1. amorphous mixed oxide of indium, gallium and zinc in the atomic proportions 2:1:3, Zn atom (bonded to 4 O at 1.93 to 2.01 Å), sample 3, generated by quenching, no defect introduced: r²SCAN (remark: such values missed their lab check; a learned potential made the glass) nuclear quadrupole coupling constant C_Q of ⁶⁷Zn 24.7 MHz, quadrupole asymmetry parameter η 0.35
2. amorphous gallium zinc oxide with an atomic Ga:Zn ratio of 1:5, Zn atom (bonded to 4 O; 3.84 Å from the defect) at interstitial H (charge -1; as a hydroxyl; nearest metals Zn at 2.5 Å, Zn at 2.5 Å, Zn at 2.6 Å, Zn at 2.6 Å and Zn at 2.9 Å): HSE06 on r²SCAN geometries (remark: such values missed their lab check; a learned potential made the glass; it may ionize in a larger cell; metals trap two of the electrons, and in HSE06 such forms are almost never as stable as charge +1; includes a lasting rearrangement of the glass; the sign means little, as η is near 1) nuclear quadrupole coupling constant C_Q of ⁶⁷Zn -17.4 MHz
3. amorphous gallium zinc oxide with an atomic Ga:Zn ratio of 1:2, Zn atom (bonded to 5 O; to 4 O without the defect; 3.77 Å from the defect) at interstitial H (charge -1; as H on metal; nearest metals Ga at 1.5 Å, Ga at 2.6 Å, Zn at 2.9 Å, Zn at 3.0 Å and Ga at 3.1 Å): LAK on r²SCAN geometries (remark: such values missed their lab check; a learned potential made the glass; usually not the lowest form at this charge; includes a lasting rearrangement of the glass) nuclear quadrupole coupling constant C_Q of ⁶⁷Zn -22.9 MHz
4. amorphous indium zinc oxide with an atomic In:Zn ratio of 1:5, Zn atom (bonded to 4 O at 1.96 to 2.02 Å), sample 6, generated by quenching, no defect introduced: r²SCAN (remark: such values missed their lab check; a learned potential made the glass) nuclear quadrupole coupling constant C_Q of ⁶⁷Zn -12.5 MHz, quadrupole asymmetry parameter η 0.53